Calculated properties

| crystal | space group | system | method | remark | result |
|---|---|---|---|---|---|
| aluminum nitride | - | S_N center, μ_tot(q = +1) = 0 μB, μ_tot(q = 0) = 1 μB | HISS | this method missed its lab check | (+/0) CTL above the VBM 5.88 eV; (+/0) CTL below the CBM 0.74 eV |
| H/Ge(110) surface, H-covered everywhere but the reaction site | - | reaction Ga(C2H5)3(g) → Ga(C2H5)2* + C2H5* (dissociative adsorption) at two bonded surface atoms (bare Ge and bare Ge), periodic surface cell, 1.36 nm² | transition-state theory on HSE06-D3(BJ)//r²SCAN+rVV10 | r2SCAN+rVV10 missed its lab check on barriers; a lower path may exist | log10 k (s⁻¹) for barrier crossing from the adsorbed state, 300 °C 11.2; log10 k (s⁻¹) for barrier crossing from the adsorbed state, 400 °C 11.4; log10 k (s⁻¹) for barrier crossing from the adsorbed state, 500 °C 11.5 |
| the aqueous cleavage of the Si-O bond of Si(OH)F2-OSiH3 (a cluster model of SiO2) by acid hydrolysis with H3O⁺ | - | 4 further explicit waters, etchant at 1 mol/L, associative path | LC-ωPBE-D3(BJ)/SMD//B3LYP-D4 | this method missed its lab check; probably too high, as the hydronium must stay beside the bond | ΔG(separated reactants → reactant complex) at 25 °C 21.5 kJ/mol; ΔG_TS1 relative to the sum of the isolated reactants (Si–O bond making, T = 25 °C) 53.4 kJ/mol; ΔG(INT1, adduct) at 25 °C relative to separated reactants 37.7 kJ/mol; Gibbs free energy of the second intermediate (adduct) relative to the separated reactants at 25 °C 50.1 kJ/mol; Int3 adduct free energy vs. free reactants (25 °C) 52.4 kJ/mol; Gibbs free energy of the fourth transition state (Si-O bond cleavage) relative to the separated reactants at 25 °C 63.9 kJ/mol |
| carbon | Fd-3m, no. 227 | Ge_C-N_C pair, charge 0, spin 1/2, about Cs symmetry, nucleus: C with 4 C at 1.49 to 1.55 Å, 1.49 Å from the atom with the most spin, mean of 2 alike | hybrid DFT (HSE06) | - | A_iso(¹³C) -26.6 MHz; ¹³C anisotropic hyperfine parameter b (A∥ = a + 2b) 1.02 MHz; Voronoi atomic spin population ρ -0.002 electrons; s-projected spin magnetization within the atom's PAW sphere -0.004 electrons; spin-up minus spin-down p occupation in the atom's PAW sphere -0.017 electrons |
| decomposition of surface-bound CFO to surface-bound CO and fluorine adatom on Ir(100) | - | - | harmonic transition-state theory on r²SCAN+rVV10//rev-vdW-DF2 | the same calculation in rev-vdW-DF2 missed its lab check on barriers | base-10 logarithm of the forward reaction rate constant in s⁻¹ at 200 °C 8.2; base-10 logarithm of the forward reaction rate constant in s⁻¹ at 300 °C 9.1; base-10 logarithm of the forward reaction rate constant in s⁻¹ at 400 °C 9.7; 300 °C reverse rate constant per site at unit coverages, log10(k/s⁻¹) 0.4 |
| Ge dangling bond (backed by two Ge and one Si) with added NH2 near the interface of SiO2 on relaxed Si0.25Ge0.75(001) | - | 0.5 Å deep in Si0.25Ge0.75, measured from interface 2 | hybrid DFT (HSE06) | one site in one model; the site was built around H, so may be tight; a lower structure may be missing; not checked against measurements | NH2 binding energy (positive = bound) vs. the free radical, charge state 0 before and after 2.92 eV; NH2 binding energy (positive = bound), free-radical reference, Fermi level at the top of the Si0.25Ge0.75 valence band 2.92 eV; energy to remove the bound NH2 as a free radical, with E_F at mid-gap of Si0.25Ge0.75 2.52 eV; E_bind (> 0 for bound) with respect to free NH2•, E_F at CBM(Si0.25Ge0.75) 2.10 eV |
| amorphous indium gallium oxide with an atomic In:Ga ratio of 1:5 | - | O atom (neighbours Ga at 1.85 Å (which has 3 O), Ga at 1.86 Å (4 O), Ga at 1.97 Å (5 O); 2.76 Å from the defect) at interstitial H (charge -1; as H on metal; nearest metals Ga at 1.6 Å, In at 2.3 Å, Ga at 3.0 Å, In at 3.1 Å and Ga at 3.2 Å) | HSE06 on r²SCAN geometries | such values missed their lab check; a learned potential made the glass; usually not the lowest form at this charge | NQCC C_Q for ¹⁷O 4.81 MHz; quadrupole asymmetry parameter η 0.31 |
| amorphous indium zinc oxide with an atomic In:Zn ratio of 2:1 | - | In atom (bonded to 5 O at 2.06 to 2.14 Å), pristine, quenched model 7 | DFT (r2SCAN) | such values missed their lab check, which had only other elements; a learned potential made the glass | nuclear quadrupole interaction constant C_Q(¹¹⁵In) 148 MHz; quadrupole asymmetry parameter η 0.47 |
| gas-phase reaction Ru(C2H5)Cp(CO)2 + SiH3NHSiH3 → Ru(N(SiH3)2)Cp(CO)2 + C2H6 | - | second reactant: a molecular model of an imide bridge; surface modeled: silicon nitride | PBE0-D3(BJ) on a saddle from the learned potential OrbMol-v2 | not checked against measurements; DFT didn't confirm this saddle | electronic energy of the transition structure in step 2 of the 2-step singlet mechanism referenced to the isolated reactants 197.6 kJ/mol |
| cobalt | Fm-3m, no. 225 | complex of substitutional Mn_Co with off-centre F_Co, 108-atom host supercell | PBEsol on rescaled r²SCAN geometries | the same calculation in r2SCAN missed its lab check on indium's pairs in Cu and Ag; may include binding to the vacancy beside F | maximum binding energy among the configurations examined (attraction positive) 0.270 eV |
| the reaction SiH2I2* → SiH2I* + I* on Si-terminated tetragonal MoSi2(112) precovered with 2.4 (CH3)3CN per nm² | - | 1.65 nm² cell | r²SCAN+rVV10//rev-vdW-DF2 | the same calculation in rev-vdW-DF2 missed its lab check on clean surfaces' barriers; the clean surface's cell may differ in width | change in transition-state energy from the clean surface, with both energies relative to the gas 0.44 eV |
| initially bare TiN(100), with N replaced by O at 2.8 per nm² | - | recoil ejection of TiO from the surface, E_kick = 11.07 eV away from the surface along its normal, on TiO as a whole incl. bridging ligands, single run, 3 Ti-N, 1 Ti-O and 4 O-Ti anchoring bonds, Ti 0.22 Å below the topmost atom, 0.71 nm² cell, 0 K | r²SCAN molecular dynamics | - | kinetic energy of the TiO centre-of-mass motion normal to the surface after 9.24 fs 9.79 eV; kinetic energy of the TiO centre-of-mass motion normal to the surface after 19.42 fs 7.94 eV; kinetic energy of the TiO centre-of-mass motion normal to the surface after 30.68 fs 5.68 eV; kinetic energy of the TiO centre-of-mass motion normal to the surface after 43.76 fs 3.78 eV; kinetic energy of the TiO centre-of-mass motion normal to the surface after 59.07 fs 2.73 eV; kinetic energy of the TiO centre-of-mass motion normal to the surface after 78.57 fs 1.77 eV |
| Si on Ga's site with added H near the interface of Si3N4 on the polar faces of GaN | - | 3.3 Å deep in GaN, interface 1, Ga-face (0001) GaN/Si3N4 | hybrid DFT (HSE06) | one site in one model; shallow levels aren't counted; the passivant doesn't stay bonded at the defect; its depth differs with its charge | most stable defect charge state with the Fermi energy at the valence-band maximum of GaN 2 e; stable charge q at the GaN conduction-band edge Fermi level position 0.00 e |
| MoO2I2(ads) → MoO2I(ads) + I(ads) on Mo(110) at a C precoverage of 8.9 nm⁻² | - | cell cross-section 1.12 nm^2 | harmonic transition-state theory on optB88-vdW//rev-vdW-DF2 | the same calculation in rev-vdW-DF2 missed its lab check on clean surfaces' barriers; the surface itself rearranges; the layer rearranges into a higher form than its reference, and a lower one may exist; the layer has a lower arrangement that the search missed; may include a further rebuilding of the surface | 300 °C reverse rate constant per site at unit coverages, log10(k/s⁻¹) 9.5 |
| amorphous In-Zn oxide (In:Zn = 1:5) | - | O atom (neighbours Zn at 2.04 Å (which has 4 O), Zn at 2.06 Å (4 O), Zn at 2.07 Å (4 O), In at 2.36 Å (6 O), In at 2.52 Å (6 O)), defect-free, quenched sample 5, 1 eV broadening, energy scale calibrated to ZnO's measured peak | r²SCAN with a full core hole | such values missed their lab check; a learned potential made the glass | photon energy at which the O K-edge absorption cross section first reaches 0.25 Mb 531.71 eV; center of gravity of the O K-edge absorption from 528 to 548 eV 538.04 eV; O K-edge XANES peak energy (peak 1 of 2) 533.4 eV; energy position of oxygen K-edge XANES peak 2 of 2 537.4 eV |
| bilayer of MoSiGeN4 (N-Ge-N-Mo-N-Si-N from the bottom) on WSi2N4 sliding from AbBcBbA BcCaCcB to AbBcBbA CaAbAaC stacking | - | atomic planes listed from the bottom, A/B/C for anions, layers strained to share one in-plane unit cell | r²SCAN+rVV10 | not checked against measurements | a 2.917 Å; biaxial strain Δa/a_0 of the WSi2N4 sheet 0.76 %; biaxial strain of the MoSiGeN4 (N-Ge-N-Mo-N-Si-N from the bottom) layer -0.85 %; absolute vacuum-level offset across a lone MoSiGeN4 layer on this lattice 0.576 V; change in the electrostatic potential step (top vacuum minus bottom vacuum) -223.8 mV; switchable vertical polarization in 2D (half the absolute difference in areal dipole density between the two states) 0.991 pC/m |